{"compound": "α-cristobalite SiO2(101) surface with 4.9 single silanol groups per nm²", "system": "band of the C-C stretch of CH3 bonded to C (mixed with the symmetric N-C stretch of CH2 bonded to C and N; rock of CH3 bonded to C; the higher in wavenumber of 2 such; 5 modes per cell) at the reacting site after the step O-H* + Hf(NEt2)4 → O-Hf(NEt2)3* + HNEt2, cell area 1.6 nm²", "method": "rev-vdW-DF2", "remark": "not checked against measurements; the product may have lower forms", "per-cell infrared absorption intensity for light polarized normal to the surface [km/mol]": 300}